Calculated properties

Within r²SCAN, LaYIr2Zn (Pmmn) (pressure: 1.5 GPa) is found to have an average volume per atom of 21 Å³/atom.

Within r2SCAN+D3(BJ), O$_{2}$Se (Aea2) is found to have a m$_{e}$* of 1.28 m_e.

C$_{13}$H$_{10}$N$_{4}$Te$_{5}$ (C2) (+0.75% (010) biaxial strain) was studied in RS-DDH, where its calculated minimum vertical band gap equals 2.640 eV.

Within PBEsol+SOC, CrGa (Pm-3m) is found to have a density of states within about 0.4 eV of the Fermi energy of 0.944 states/eV per atom, a largest atomic spin magnetic moment of 2.772 μB and a maximum absolute site-resolved orbital moment m$_{orb}$ of 0.009 μB.